[B3LYP-D4/C-PCM] second intermediate in the aqueous cleavage of the Ge-Ge bond of Ge(OGeH3)2(GeH3)-GeH3 (a cluster model of germanium under its native oxide) by water, 3 further explicit waters, in pure water, associative path; at this point: with the bond broken and a new group on the center: interatomic distance r(Ge-Ge) for the bond to the departing group = 4.204 Å
[B3LYP-D4/C-PCM] the second transition state in the aqueous cleavage of the Ge-Ge bond of Ge(GeH3)(OH)2-GeH3 (a cluster model of germanium) by F⁻, no further explicit waters, etchant at 1 mol/L, associative path; at this point: Ge-Ge breaks: interatomic distance r(Ge-Ge) for the bond to the departing group = 3.507 Å, magnitude of the imaginary wavenumber = 58 cm^-1